DFT results

ordered BeTe₀.₇₅Se₀.₂₅ (100) [P4̄m2] (Be₂TeSe-terminated, with Be₂Te₂ beneath, from the bulk band edges) was studied in hybrid DFT (HSE06), where its electron affinity (EA) equals 3.04 eV.
Within hybrid DFT (HSE06), Cs₃W₂Cl₉ (101̄0) [P6₃/mmc] (terminated by a half-occupied layer of CsCl, with 2 Cl, CsW, Cl, 2 Cl, Cl, CsW, 2 Cl, CsCl and 2 Cl beneath, from the bulk band edges) is found to have an electron affinity (EA) of 1.91 eV.
Within r2SCAN+rVV10, BiOS (103) [I4/mmm] (O-terminated, with S beneath, from the bulk band edges) is found to have an electron affinity (EA) of 4.56 eV.
Within hybrid DFT (HSE06), La₃BeAlS₇ (101̄0) [P6₃] (terminated by a half-occupied layer of Al, with S beneath, from the bulk band edges) is found to have an electron affinity (EA) of 2.72 eV.
Within r2SCAN+U, ZnWF₆ (011̄2) [R3̄] (terminated by a half-occupied layer of F, with 2 F and ZnW beneath, from the bulk band edges) is found to have an electron affinity (EA) of 5.00 eV.
Within r2SCAN+rVV10, the (010) surface of C8H12Li2N2O13 [P21/m] (ending in HO2 (out of C2HO2) over 2 H, 2 C (out of C2HO2), O, O, O, 2 C, 3 H, Li2O3N2, 3 H, 2 C, O, O, O and C2HO2, from the bulk band edges) is found to have an electron affinity (EA) of 5.51 eV.
Within hybrid DFT (HSE06), double perovskite bismuth nickel manganese oxide (001) [P2₁/c] (BiO-terminated, with O beneath, from the bulk band edges) is found to have an electron affinity (EA) of 3.53 eV.
rhombohedral chromium sesquisulfide (112̄6) (terminated by 3 S, with Cr beneath, from the bulk band edges) was studied in hybrid DFT (HSE06), where its electron affinity (EA) equals 4.83 eV.
Within hybrid DFT (HSE06), Ba₄HfTi₃O₁₂ (100) [I4mm] (HfTi₃O₈-terminated, with Ba₄O₄ beneath, from the bulk band edges) is found to have an electron affinity (EA) of 3.62 eV.
The (0001) surface of BaMg2P2 [P-3m1] (ending in Mg over P, from the bulk band edges) was studied in r2SCAN+rVV10, where its electron affinity (EA) equals 2.67 eV.
alpha-manganese tetrafluoride (110) (terminated by 2 F, with a half-occupied layer of F, a half-occupied layer of F and 2 Mn beneath, from the bulk band edges) was studied in r2SCAN+U, where its electron affinity (EA) equals 8.73 eV.
BaLa₂S₄ (102) [Pnma] (BaS-terminated, with Ba beneath, from the bulk band edges) was studied in r2SCAN+rVV10, where its electron affinity (EA) equals 2.65 eV.
KCrP₂S₇ (001) [C2] (terminated by a half-occupied layer of K, with S beneath, from the bulk band edges) was studied in DFT (r2SCAN), where its electron affinity (EA) equals 3.05 eV.
Ba₂Ru₇O₁₈ (010) [P1̄] (RuO₂-terminated, with O beneath, from the bulk band edges) was studied in DFT (r2SCAN), where its electron affinity (EA) equals 5.59 eV.
NaDySe₂ (101̄4) [R3̄m] (NaDySe₂-terminated, with NaDySe₂ beneath, from the bulk band edges) was studied in hybrid DFT (HSE06) (remark: 4f levels left out), where its electron affinity (EA) equals 2.88 eV.
Measurements on Al2O3 (phase not stated) find an electron affinity of 1.35 eV. Rh2O3(II)-type aluminum oxide (101) (O-terminated, with Al beneath, from the bulk band edges) was studied in DFT (r2SCAN), where its electron affinity (EA) equals 1.15 eV.
Within hybrid DFT (HSE06), ordered ZnTe₀.₂Se₀.₈ (011̄20) [R3m] (Zn₅TeSe₄-terminated, with Zn₅TeSe₄ beneath, from the bulk band edges) is found to have an electron affinity (EA) of 3.95 eV.
orthorhombic inverse perovskite Sr₃SiO (001) (terminated by 2 Sr, with Sr beneath, from the bulk band edges) was studied in hybrid DFT (HSE06), where its electron affinity (EA) equals 1.12 eV.
LiCrSi₂O₆ pyroxene (100) [P2₁/c] (terminated by a half-occupied layer of O, with LiCr, O, 2 O, Si, Si, 2 O, O, LiCr, 2 O and O beneath, from the bulk band edges) was studied in hybrid DFT (HSE06), where its electron affinity (EA) equals 2.96 eV.
Within hybrid DFT (HSE06), ordered ZnSe₀.₅S₀.₅ (100) [P4̄m2] (ZnSe-terminated, with ZnS beneath, from the bulk band edges) is found to have an electron affinity (EA) of 3.75 eV.
Within r2SCAN+U, the (010) facet of vanadium dioxide (VO₂) [Pca2₁] (O-terminated, with V, O and O beneath, from the bulk band edges) is found to have an electron affinity (EA) of 6.09 eV.
The (112) facet of protactinium tetrachloride (PaCl₄) [I4₁/amd] (Cl-terminated, with Cl and Pa beneath, from the bulk band edges) was studied in r2SCAN+rVV10, where its electron affinity (EA) equals 4.90 eV.
Ca₃La₂Si₄ (010) [P2₁/c] (CaLa-terminated, with Si beneath, from the bulk band edges) was studied in hybrid DFT (HSE06), where its electron affinity (EA) equals 2.22 eV.
The (010) surface of SrMg2Ga2N4 [Cm] (ending in SrMg2Ga2N4 over SrMg2Ga2N4, from the bulk band edges) was studied in DFT (r2SCAN), where its electron affinity (EA) equals 2.19 eV.
SrSn₄Te₅ (105) [Immm] (SrSn₄Te₅-terminated, with SrSn₄Te₅ beneath, from the bulk band edges) was studied in hybrid DFT (HSE06), where its electron affinity (EA) equals 3.36 eV.
Within DFT (r2SCAN), ScGaO₃ (213̄0) [P6₃cm] (terminated by Ga₀.₅O (out of ScGaO₃), with a half-occupied layer of O, ScGa₀.₅O (out of ScGaO), a half-occupied layer of O and ScGaO₃ beneath, from the bulk band edges) is found to have an electron affinity (EA) of 2.71 eV.
tetragonal yttrium oxyfluoride (001) (F-terminated, with Y beneath, from the bulk band edges) was studied in DFT (r2SCAN), where its electron affinity (EA) equals 5.46 eV.
Ag₂CuAsS₄ (110) [I4̄] (S-terminated, with AgCu beneath, from the bulk band edges) was studied in DFT (r2SCAN), where its electron affinity (EA) equals 5.56 eV.
Within DFT (r2SCAN), the (023) surface of SrAl2S4 [Cccm] (ending in AlS over S, from the bulk band edges) is found to have an electron affinity (EA) of 2.18 eV.
Within hybrid DFT (HSE06), the (0001) facet of nickel gallium sulfide (NiGa₂S₄) [P3̄m1] (S-terminated, with Ga beneath, from the bulk band edges) is found to have an electron affinity (EA) of 3.31 eV.
BaZn(CN₂)₂ (010) [Pbca] (ZnN₂-terminated, with C beneath, from the bulk band edges) was studied in DFT (r2SCAN), where its electron affinity (EA) equals 1.64 eV.
Within DFT (r2SCAN), Ag₂GeS₃ (100) [Cmc2₁] (AgS-terminated, with GeS beneath, from the bulk band edges) is found to have an electron affinity (EA) of 4.81 eV.